First-principles data

Q: What does DFT-r2SCAN give for Mn₂CoGa intermetallic (space group F4̄3m) (under biaxial strain of +1.6% in the (111) plane) (remark: without LO-TO splitting)?
A: The maximum zone-center phonon frequency (no LO-TO splitting) is 285 cm⁻¹.

Task: estimate the DFT-PBEsol result for AgAuS₂ (silver gold sulfide) (space group C2/m) (remark: without LO-TO splitting).
Answer: maximum zone-center phonon frequency (no LO-TO splitting) 321 cm⁻¹

Q: What does HSE12s give for NaHgSbSe₄ (space group I4̄) (remark: without LO-TO splitting)?
A: The maximum zone-center phonon frequency (no LO-TO splitting) is 265 cm⁻¹.

Q: What does DFT-HSE06 give for MgHfZnGa (space group Pmmm) (+1.5% biaxial strain in the (010) plane) (remark: without LO-TO splitting)?
A: The maximum zone-center phonon frequency (no LO-TO splitting) is 288 cm⁻¹.